Calculated properties

monoclinic ZrO$_{2}$ in P2$_{1}$/c, pair made of the H interstitial and the H interstitial, charge -1, spin 1/2, about C1 symmetry, nucleus: Zr with 7 O at 2.04 to 2.31 Å, 4.01 Å from the atom with the most spin | PBEsol on HSE06 geometries (remark: not checked against measurements; this charge is never the stable one) | quadrupole coupling eQVzz/h of ⁹¹Zr -27.0 MHz